{"compound": "Al3P2As", "space_group": "Pmn2_1", "method": "HSE06", "computed E_g^dir [eV]": 1.986}
{"compound": "ScIn2GaN4", "space_group": "C2/m", "system": "-1.5% biaxial strain in the (010) plane", "method": "r2SCAN", "volume [Å3/atom]": 11}
{"compound": "Ir5Ni", "space_group": "P4/mmm", "system": "-1% biaxial strain in the (110) plane", "method": "vdW-DF", "volume [Å3/atom]": 14}
{"compound": "C4F12P2", "space_group": "P-1", "method": "PBEsol+D3(BJ)", "remark": "doubtful", "orientationally averaged effective hole mass (harmonic average) [m₀]": 3.117}
{"compound": "SiGe", "space_group": "P-6m2", "system": "+0.5% biaxial strain in the (0001) plane", "method": "GLLB-SC", "computed E_g^dir [eV]": 0.827}
{"compound": "ScGaAlN3", "space_group": "I4mm", "method": "PBEsol", "incompressibility [GPa]": 223}
{"compound": "Ca2Cu3", "space_group": "Immm", "method": "HSE06", "electronic density of states near the Fermi level (within about 0.2 eV) [states/eV per atom]": 0.383}
{"compound": "ordered Ga0.8Al0.2P0.4As0.6", "space_group": "R3m", "method": "PET-OMat-S (machine-learned potential)", "incompressibility [GPa]": 66}